Simulation summary

- Si₄Ge₃Sn (#8), -1% isotropic strain within the (001) plane: PET-OMAD-S (machine-learned potential) energy difference ΔE with respect to the unstrained lattice 1.819 meV/atom, mean in-plane stress (negative in compression) -1.230 GPa
- Cu2CdSiSe4 (Pmn21), +1% uniaxial strain along [100]: PBEsol energy difference ΔE with respect to the unstrained lattice 0.472 meV/atom, uniaxial tensile stress (negative in compression) 0.695 GPa
- Mg6SeTe5 (R3), +3% biaxial strain in the (10-10) plane: r2SCAN energy difference ΔE with respect to the unstrained lattice 11.26 meV/atom, mean in-plane stress (negative in compression) 1.874 GPa
- SiC (#187), uniaxial [0001] strain of -3%, laterally clamped: LDA energy difference ΔE with respect to the unstrained lattice 2.368 meV/atom, uniaxial tensile stress (negative in compression) -1.217 GPa
- InAl₂P₂As (#156), +1.5% isotropic strain within the (101̄0) plane: r2SCAN energy difference ΔE with respect to the unstrained lattice 4.906 meV/atom, mean in-plane stress (negative in compression) 2.269 GPa
- Al₃P₂As (#44), -1.6% isotropic strain within the (001) plane: LDA energy difference ΔE with respect to the unstrained lattice 4.348 meV/atom, mean in-plane stress (negative in compression) -2.070 GPa
- BaInGa₃ (#119), +2% isotropic strain within the (001) plane: PET-MAD-S 1.6 (machine-learned potential) energy difference ΔE with respect to the unstrained lattice 4.956 meV/atom, mean in-plane stress (negative in compression) 1.597 GPa
- MgCdSn₂P₂As₂ (#1), uniaxially strained by +3% along [100]: r2SCAN energy difference ΔE with respect to the unstrained lattice 3.805 meV/atom, uniaxial tensile stress (negative in compression) 1.582 GPa